The etch step (*O)3Ti(OH) + HF(g) + H2O(g) → (*O)3TiF + H2O(g) + H2O(g) (HF replacing OH, with H2O as the proton's relay; Ti in place of the reacting Si atom) on α-cristobalite SiO$_2$(101) at a single-silanol coverage of 4.9 groups/nm² (supercell cross-section 1.63 nm²) was studied in r2SCAN+rVV10 (remark: not checked against measurements; a lower adsorbed state, with the proton already passed, may exist), where its co-adsorption energy of the two reactant molecules (negative if bound) equals -1.56 eV.